DFT results

1. IrSb3Se3S5 in No. 8: rev-vdW-DF2 formation energy -0.29 eV per atom
2. ErRu2GaC in Cmcm: GGA-PBEsol formation energy -0.36 eV per atom
3. Hf4TiSSe9 in No. 156: rVV10 formation energy -1.26 eV per atom
4. Fe3CoPt2Ni2 in No. 47: PET-OMat-S (machine-learned potential) formation energy -0.15 eV per atom
5. MgZrCoIn in No. 93: GGA-PBEsol formation energy -0.02 eV per atom
6. C13P2 in No. 166: HSE (remark: doubtful: it includes the strain energy of another functional's geometry) formation energy 0.79 eV per atom
7. TiMoN2 in No. 164: r²SCAN formation energy -1.15 eV per atom
8. Cs2CuCl3Br in I4mm: r2SCAN+D3(BJ) formation energy -1.61 eV per atom
9. TaCu in R-3m: r²SCAN formation energy 0.31 eV per atom
10. SnReS4 in No. 156: HSE (remark: doubtful: it includes the strain energy of another functional's geometry) formation energy -0.24 eV per atom
11. RbNa2Au3BiSb in No. 160: DFT-LDA formation energy -0.32 eV per atom
12. La3HfN2 in No. 139: mBEEF formation energy -1.00 eV per atom
13. Ti2PBi in No. 194: vdW-DF2 formation energy -0.60 eV per atom
14. Rh3GaC in No. 221: GGA-PBEsol formation energy -0.15 eV per atom
15. BaPd2Ga in No. 59: r²SCAN formation energy -0.74 eV per atom
16. ErAlH6 in No. 166: SevenNet-l3i5 (machine-learned potential) formation energy -0.24 eV per atom